Relaxed structures from a DFT study of Co on Si's site at the 90° Shockley partial in Si (Fd-3m)

They can include metastable forms and reference structures, such as a clean host or a free molecule. Learned potentials proposed many of the starting structures, and made any amorphous part.

The defect in the dipole's cell (CoSi575, net moment 1 μB), relaxed in r2SCAN:
576
Lattice="18.8602 -18.9094 0.0129 21.0645 18.9094 -0.0214 0 0 15.3992" pbc="T T T"
Si 19.64 -16.15 0.018
Si 21.828 -15.347 0.019
Si 15.071 -12.998 0.014
Si 21.738 -12.99 0.015
Si 17.293 -12.202 0.016
Si 23.923 -12.16 0.015
Si 10.549 -9.869 0.015
Si 17.263 -9.837 0.013
Si 23.899 -9.819 0.012
Si 19.489 -9.052 0.012
Si 19.52 -6.691 0.013
Si 26.129 -6.7 0.009
Si 8.259 -5.884 0.009
Si 15.071 -5.895 0.006
Si 21.748 -5.903 0.011
Si 15.17 -3.528 0.004
Si 21.868 -3.546 0.001
Si 3.676 -2.757 0.018
Si 17.446 -2.756 0.003
Si 17.74 -0.406 0.012
Si 1.08 0.396 0.028
Si 20.26 2.747 0.005
Si 34.015 2.701 0.011
Si 7.34 2.794 0.002
Si 13.743 2.899 0.016
Si 29.332 3.416 0.036
Si 22.511 3.54 0.002
Si 36.224 3.546 0.002
Si 15.954 3.606 0.007
Si 29.362 5.818 0.016
Si 16.015 5.941 0.01
Si 22.618 5.899 0.002
Si 31.608 6.637 -0.003
Si 18.226 6.71 0.003
Si 24.863 6.673 0.002
Si 24.893 9.041 0.001
Si 11.64 9.077 -0.009
Si 18.247 9.056 0.006
Si 13.85 9.823 0.029
Si 20.455 9.848 -0.002
Si 27.128 9.825 0.012
Si 20.42 12.204 -0.004
Si 27.103 12.202 0
Si 16.021 12.94 -0.008
Si 22.629 12.994 -0.007
Si 22.532 15.354 -0.01
Si 18.089 16.132 -0.018
Si 28.345 -5.944 0.052
Si 28.394 -3.603 0.083
Si 3.346 -0.398 0.079
Si 7.629 0.43 0.071
Si 13.831 12.153 0.067
Si 30.602 -2.864 0.168
Si 13.349 0.616 0.263
Si 31.135 -0.618 0.656
Si 11.135 0.62 1.255
Si 33.338 -0.608 1.659
Si 11.721 -3.423 1.806
Si 10.578 2.871 1.76
Si 16.323 -16.148 1.94
Si 18.524 -15.346 1.943
Si 18.423 -12.989 1.939
Si 25.024 -12.959 1.925
Si 13.897 -12.256 1.937
Si 20.63 -12.198 1.938
Si 13.894 -9.863 1.93
Si 20.598 -9.842 1.935
Si 27.187 -9.821 1.913
Si 16.133 -9.062 1.939
Si 29.406 -9.102 1.937
Si 9.431 -9.044 1.941
Si 22.806 -9.042 1.937
Si 16.167 -6.685 1.942
Si 22.834 -6.692 1.936
Si 9.435 -6.638 1.929
Si 18.415 -5.907 1.939
Si 25.05 -5.912 1.932
Si 11.687 -5.823 1.869
Si 25.141 -3.561 1.931
Si 4.83 -3.535 1.948
Si 18.525 -3.543 1.937
Si 33.75 -2.897 1.93
Si 20.779 -2.753 1.924
Si 14.059 -2.698 1.909
Si 21.048 -0.401 1.91
Si 27.611 -0.429 1.869
Si 23.32 0.385 1.857
Si 37.705 0.401 1.911
Si 23.622 2.734 1.914
Si 4.075 2.76 1.934
Si 16.967 2.756 1.937
Si 32.733 3.382 1.928
Si 19.193 3.546 1.932
Si 25.918 3.478 1.902
Si 6.226 3.608 1.906
Si 12.711 3.736 1.921
Si 32.721 5.798 1.919
Si 19.296 5.901 1.929
Si 25.99 5.858 1.913
Si 12.733 6.044 1.931
Si 14.95 6.738 1.937
Si 21.521 6.696 1.926
Si 8.341 6.767 1.866
Si 28.267 9.024 1.935
Si 14.954 9.064 1.949
Si 21.554 9.056 1.926
Si 17.152 9.847 1.93
Si 23.78 9.844 1.923
Si 17.118 12.19 1.93
Si 23.754 12.21 1.922
Si 19.309 12.988 1.923
Si 25.978 13.007 1.925
Si 19.202 15.338 1.909
Si 21.389 16.141 1.912
Si 21.078 18.501 1.924
Si 29.404 -6.786 1.957
Si 31.595 -6.016 2.028
Si 27.351 -2.782 1.979
Si 7.055 -2.706 1.956
Si 14.529 -0.368 2.01
Si 4.477 0.413 2
Si 16.748 0.401 1.96
Si 30.384 2.641 2.025
Si 28.251 6.622 1.955
Si 31.582 -3.692 2.098
Si 6.791 -0.338 2.107
Si 29.809 0.335 2.314
Si 11.234 -0.339 3.463
Si 34.25 0.335 3.675
Si 9.468 3.685 3.697
Si 26.089 -9.07 3.844
Si 12.777 -9.032 3.847
Si 12.794 -6.631 3.825
Si 24.073 -2.759 3.848
Si 10.659 -2.647 3.754
Si 24.295 -0.405 3.82
Si 36.563 -0.418 3.782
Si 1.1 0.403 3.845
Si 26.511 0.373 3.76
Si 33.986 2.701 3.826
Si 13.682 2.792 3.831
Si 22.525 3.537 3.841
Si 36.21 3.53 3.835
Si 22.629 5.901 3.845
Si 9.45 6.009 3.768
Si 24.876 6.68 3.836
Si 24.91 9.057 3.841
Si 20.412 12.194 3.849
Si 27.146 12.25 3.845
Si 22.619 12.983 3.846
Si 22.51 15.34 3.84
Si 18.108 16.145 3.838
Si 19.646 -16.147 3.868
Si 21.832 -15.342 3.87
Si 15.065 -13.012 3.858
Si 21.734 -12.992 3.863
Si 17.288 -12.214 3.861
Si 23.926 -12.194 3.86
Si 10.548 -9.872 3.862
Si 23.89 -9.851 3.859
Si 17.263 -9.849 3.86
Si 19.488 -9.06 3.86
Si 19.522 -6.7 3.858
Si 26.092 -6.743 3.857
Si 28.307 -6.042 3.87
Si 15.056 -5.868 3.865
Si 21.746 -5.905 3.859
Si 8.322 -5.804 3.863
Si 28.335 -3.737 3.861
Si 34.819 -3.613 3.881
Si 15.132 -3.491 3.869
Si 21.849 -3.55 3.851
Si 8.309 -3.388 3.854
Si 3.648 -2.768 3.864
Si 17.429 -2.743 3.866
Si 3.332 -0.407 3.87
Si 17.725 -0.393 3.921
Si 13.43 0.432 3.902
Si 19.997 0.395 3.869
Si 20.273 2.747 3.853
Si 26.985 2.699 3.868
Si 7.294 2.894 3.858
Si 15.902 3.554 3.858
Si 29.357 5.818 3.912
Si 15.992 5.905 3.861
Si 31.609 6.632 3.853
Si 18.207 6.688 3.853
Si 11.642 6.773 3.857
Si 18.235 9.039 3.853
Si 11.64 9.091 3.869
Si 13.857 9.814 3.882
Si 20.444 9.837 3.852
Si 27.15 9.856 3.852
Si 13.843 12.136 3.915
Si 16.02 12.955 3.865
Si 30.466 -2.873 4.025
Si 29.323 3.419 3.973
Si 7.703 0.603 4.124
Si 29.908 -0.621 4.52
Si 9.907 0.61 5.125
Si 27.693 -0.611 5.504
Si 10.444 2.854 5.63
Si 11.711 -3.433 5.739
Si 27.294 -2.89 5.743
Si 33.413 -0.432 5.71
Si 37.694 0.393 5.703
Si 8.356 6.751 5.718
Si 21.1 18.509 5.742
Si 16.299 -16.156 5.786
Si 18.507 -15.357 5.792
Si 18.413 -12.998 5.79
Si 25.023 -12.943 5.798
Si 13.941 -12.207 5.783
Si 20.622 -12.207 5.79
Si 20.588 -9.851 5.788
Si 13.916 -9.831 5.77
Si 27.194 -9.826 5.766
Si 22.796 -9.058 5.782
Si 29.399 -9.061 5.802
Si 9.43 -9.049 5.788
Si 16.152 -9.047 5.782
Si 16.183 -6.679 5.779
Si 22.818 -6.712 5.785
Si 29.396 -6.741 5.819
Si 9.434 -6.647 5.785
Si 31.601 -6.003 5.846
Si 18.429 -5.904 5.783
Si 25.028 -5.943 5.78
Si 11.681 -5.831 5.763
Si 4.815 -3.553 5.779
Si 25.09 -3.608 5.777
Si 18.539 -3.546 5.782
Si 20.791 -2.751 5.782
Si 33.704 -2.795 5.783
Si 7.025 -2.709 5.77
Si 14.021 -2.693 5.818
Si 21.066 -0.401 5.788
Si 4.317 0.408 5.821
Si 16.591 0.407 5.845
Si 23.305 0.402 5.769
Si 16.955 2.749 5.785
Si 4.079 2.773 5.783
Si 23.601 2.752 5.777
Si 19.191 3.538 5.775
Si 25.872 3.532 5.77
Si 32.858 3.505 5.784
Si 6.235 3.631 5.801
Si 12.655 3.593 5.761
Si 12.698 5.941 5.775
Si 19.296 5.897 5.777
Si 25.972 5.896 5.773
Si 32.785 5.879 5.773
Si 14.915 6.694 5.787
Si 21.524 6.685 5.772
Si 28.23 6.661 5.807
Si 14.936 9.032 5.803
Si 21.555 9.046 5.773
Si 28.259 9.047 5.785
Si 17.142 9.817 5.78
Si 23.781 9.829 5.77
Si 17.118 12.159 5.777
Si 23.75 12.196 5.768
Si 19.303 12.987 5.773
Si 25.971 12.991 5.769
Si 19.205 15.343 5.771
Si 21.395 16.145 5.769
Si 31.582 -3.682 5.895
Si 6.526 -0.373 5.884
Si 14.266 -0.331 5.947
Si 30.635 2.676 5.883
Si 31.228 0.368 6.167
Si 9.813 -0.372 7.31
Si 26.775 0.347 7.51
Si 10.408 -2.68 7.596
Si 24.46 -0.409 7.634
Si 34.514 0.368 7.6
Si 9.464 3.681 7.59
Si 9.44 6.005 7.646
Si 19.641 -16.149 7.718
Si 21.829 -15.346 7.719
Si 15.073 -12.996 7.714
Si 21.739 -12.988 7.715
Si 17.294 -12.201 7.717
Si 23.924 -12.157 7.714
Si 10.55 -9.866 7.715
Si 17.265 -9.835 7.713
Si 23.901 -9.815 7.711
Si 12.786 -9.052 7.697
Si 19.492 -9.05 7.713
Si 26.108 -9.031 7.69
Si 12.815 -6.666 7.675
Si 19.525 -6.689 7.714
Si 26.132 -6.692 7.706
Si 8.259 -5.884 7.709
Si 15.071 -5.895 7.706
Si 21.755 -5.898 7.713
Si 28.34 -5.916 7.735
Si 28.384 -3.574 7.688
Si 34.785 -3.632 7.697
Si 8.184 -3.51 7.698
Si 15.171 -3.528 7.705
Si 21.869 -3.541 7.712
Si 3.677 -2.758 7.72
Si 17.447 -2.756 7.706
Si 24.111 -2.752 7.71
Si 17.741 -0.406 7.713
Si 36.723 -0.412 7.662
Si 1.08 0.397 7.728
Si 19.98 0.397 7.694
Si 20.261 2.746 7.705
Si 27.025 2.702 7.654
Si 34.016 2.703 7.712
Si 7.34 2.795 7.703
Si 13.744 2.898 7.719
Si 29.336 3.427 7.742
Si 22.512 3.54 7.704
Si 36.225 3.548 7.703
Si 15.954 3.606 7.707
Si 29.364 5.825 7.719
Si 16.015 5.941 7.711
Si 22.618 5.899 7.703
Si 31.61 6.642 7.697
Si 18.226 6.71 7.703
Si 24.863 6.673 7.705
Si 11.639 6.764 7.696
Si 24.893 9.041 7.702
Si 11.631 9.093 7.715
Si 18.248 9.056 7.706
Si 13.847 9.824 7.727
Si 20.456 9.848 7.698
Si 27.128 9.825 7.713
Si 20.421 12.204 7.697
Si 27.103 12.202 7.7
Si 16.016 12.943 7.693
Si 22.63 12.993 7.694
Si 22.533 15.353 7.693
Si 18.087 16.132 7.695
Si 3.347 -0.397 7.78
Si 7.629 0.43 7.771
Si 13.826 12.153 7.758
Si 30.598 -2.86 7.851
Si 13.349 0.615 7.963
Si 31.134 -0.615 8.35
Si 11.135 0.619 8.955
Si 33.331 -0.606 9.358
Si 11.72 -3.424 9.506
Si 27.611 -0.412 9.547
Si 10.578 2.871 9.461
Si 16.325 -16.146 9.641
Si 18.526 -15.343 9.643
Si 18.425 -12.986 9.639
Si 25.026 -12.951 9.625
Si 13.897 -12.256 9.637
Si 20.633 -12.194 9.638
Si 13.894 -9.863 9.629
Si 20.603 -9.838 9.635
Si 27.188 -9.806 9.614
Si 16.134 -9.062 9.639
Si 9.431 -9.044 9.642
Si 22.812 -9.034 9.637
Si 16.169 -6.685 9.641
Si 22.847 -6.685 9.637
Si 9.435 -6.638 9.63
Si 18.417 -5.907 9.639
Si 25.064 -5.897 9.633
Si 11.687 -5.824 9.569
Si 25.191 -3.553 9.638
Si 4.832 -3.535 9.648
Si 18.526 -3.543 9.641
Si 33.705 -2.899 9.642
Si 20.781 -2.754 9.632
Si 27.425 -2.769 9.625
Si 14.058 -2.7 9.608
Si 21.05 -0.402 9.611
Si 23.323 0.384 9.56
Si 37.708 0.403 9.613
Si 23.623 2.734 9.617
Si 4.077 2.764 9.634
Si 16.967 2.755 9.637
Si 32.733 3.382 9.628
Si 19.194 3.545 9.632
Si 25.919 3.478 9.613
Si 6.228 3.614 9.606
Si 12.711 3.736 9.623
Si 32.721 5.798 9.619
Si 19.298 5.9 9.629
Si 25.99 5.858 9.62
Si 12.732 6.044 9.635
Si 14.949 6.741 9.637
Si 21.522 6.695 9.627
Si 8.343 6.778 9.567
Si 28.267 9.025 9.636
Si 14.952 9.068 9.649
Si 21.555 9.055 9.626
Si 17.152 9.848 9.63
Si 23.781 9.843 9.625
Si 17.115 12.191 9.629
Si 23.755 12.209 9.623
Si 19.307 12.988 9.623
Si 25.978 13.007 9.625
Si 19.204 15.338 9.615
Si 21.391 16.143 9.615
Si 21.08 18.503 9.625
Si 29.388 -9.039 9.653
Si 29.37 -6.698 9.689
Si 31.589 -6.023 9.717
Si 7.056 -2.705 9.656
Si 14.53 -0.371 9.71
Si 4.479 0.416 9.7
Si 16.749 0.401 9.661
Si 30.386 2.635 9.728
Si 28.25 6.624 9.657
Si 31.519 -3.71 9.802
Si 6.792 -0.338 9.807
Si 29.804 0.328 10.01
Si 11.234 -0.34 11.162
Si 34.247 0.333 11.373
Si 9.468 3.688 11.396
Si 12.776 -9.033 11.546
Si 26.116 -9.026 11.544
Si 12.793 -6.632 11.525
Co 28.23 -3.611 11.531
Si 24.103 -2.769 11.549
Si 10.659 -2.647 11.453
Si 24.298 -0.415 11.52
Si 36.561 -0.417 11.481
Si 26.518 0.34 11.46
Si 1.103 0.408 11.544
Si 33.986 2.7 11.525
Si 13.684 2.787 11.528
Si 22.526 3.536 11.542
Si 36.21 3.53 11.534
Si 22.63 5.901 11.546
Si 9.449 6.014 11.467
Si 24.877 6.678 11.541
Si 24.911 9.055 11.544
Si 20.412 12.194 11.547
Si 27.146 12.25 11.546
Si 22.619 12.984 11.545
Si 22.515 15.341 11.539
Si 18.095 16.145 11.535
Si 19.651 -16.141 11.568
Si 21.838 -15.333 11.57
Si 15.064 -13.013 11.557
Si 21.743 -12.98 11.563
Si 17.288 -12.213 11.561
Si 23.937 -12.173 11.559
Si 10.548 -9.875 11.562
Si 17.264 -9.848 11.559
Si 23.91 -9.823 11.558
Si 19.49 -9.06 11.559
Si 19.525 -6.699 11.557
Si 26.136 -6.68 11.561
Si 15.055 -5.87 11.564
Si 21.751 -5.905 11.558
Si 8.322 -5.805 11.563
Si 28.326 -5.813 11.62
Si 21.869 -3.55 11.552
Si 34.801 -3.615 11.576
Si 15.13 -3.492 11.569
Si 8.31 -3.389 11.554
Si 3.652 -2.766 11.563
Si 17.426 -2.743 11.566
Si 3.334 -0.405 11.569
Si 17.726 -0.393 11.621
Si 13.43 0.429 11.601
Si 19.998 0.394 11.569
Si 20.274 2.746 11.553
Si 26.99 2.675 11.574
Si 7.295 2.896 11.557
Si 15.902 3.555 11.557
Si 29.356 5.814 11.611
Si 15.992 5.906 11.56
Si 31.607 6.629 11.553
Si 18.208 6.688 11.552
Si 11.639 6.786 11.553
Si 18.236 9.038 11.551
Si 11.632 9.109 11.563
Si 13.855 9.819 11.581
Si 20.445 9.837 11.551
Si 27.15 9.856 11.553
Si 13.836 12.141 11.614
Si 16.014 12.954 11.563
Si 30.312 -2.981 11.732
Si 29.321 3.412 11.672
Si 7.703 0.605 11.823
Si 29.884 -0.681 12.199
Si 9.907 0.61 12.824
Si 27.683 -0.704 13.182
Si 10.445 2.855 13.328
Si 11.71 -3.434 13.439
Si 33.406 -0.437 13.405
Si 37.693 0.394 13.401
Si 8.357 6.757 13.415
Si 21.1 18.511 13.44
Si 16.299 -16.156 13.484
Si 18.507 -15.357 13.491
Si 18.413 -12.999 13.489
Si 25.025 -12.938 13.497
Si 13.936 -12.214 13.482
Si 20.622 -12.208 13.489
Si 20.587 -9.854 13.487
Si 13.913 -9.836 13.47
Si 27.196 -9.817 13.463
Si 9.429 -9.05 13.488
Si 22.795 -9.063 13.482
Si 16.149 -9.05 13.482
Si 29.394 -9.041 13.492
Si 16.181 -6.682 13.478
Si 22.811 -6.721 13.486
Si 29.39 -6.709 13.512
Si 9.433 -6.648 13.485
Si 25.02 -5.959 13.483
Si 18.427 -5.906 13.481
Si 11.681 -5.832 13.463
Si 4.816 -3.552 13.479
Si 25.125 -3.636 13.468
Si 18.539 -3.548 13.478
Si 27.379 -3.021 13.477
Si 20.792 -2.754 13.475
Si 33.674 -2.798 13.469
Si 7.026 -2.708 13.47
Si 14.019 -2.694 13.517
Si 21.067 -0.404 13.488
Si 4.318 0.41 13.521
Si 16.59 0.407 13.544
Si 23.306 0.397 13.466
Si 16.955 2.75 13.484
Si 23.601 2.747 13.477
Si 4.08 2.775 13.482
Si 19.19 3.538 13.475
Si 25.877 3.515 13.473
Si 32.851 3.491 13.482
Si 6.237 3.635 13.5
Si 12.657 3.591 13.454
Si 12.7 5.938 13.463
Si 19.295 5.897 13.476
Si 25.974 5.884 13.475
Si 32.779 5.869 13.473
Si 14.915 6.697 13.485
Si 21.524 6.686 13.472
Si 28.229 6.658 13.506
Si 14.936 9.035 13.501
Si 21.555 9.047 13.472
Si 28.258 9.045 13.485
Si 17.143 9.816 13.477
Si 23.781 9.831 13.47
Si 17.118 12.158 13.473
Si 23.75 12.197 13.467
Si 19.303 12.987 13.47
Si 25.971 12.992 13.469
Si 19.206 15.344 13.462
Si 21.396 16.147 13.464
Si 31.604 -6.01 13.556
Si 31.54 -3.69 13.59
Si 6.526 -0.372 13.582
Si 14.266 -0.332 13.646
Si 30.625 2.651 13.575
Si 31.21 0.328 13.851
Si 9.813 -0.371 15.009
Si 26.777 0.295 15.208
Si 10.408 -2.68 15.296
Si 24.455 -0.42 15.333
Si 34.51 0.366 15.295
Si 9.464 3.681 15.287
Si 9.441 6.004 15.342
Si 12.785 -9.054 15.396
Si 26.107 -9.038 15.392
Si 12.815 -6.668 15.374
Si 34.787 -3.636 15.375
Si 8.184 -3.51 15.398
Si 24.112 -2.761 15.39
Si 36.72 -0.412 15.358
Si 19.979 0.397 15.391
Si 27.029 2.668 15.35
Si 11.643 6.752 15.382
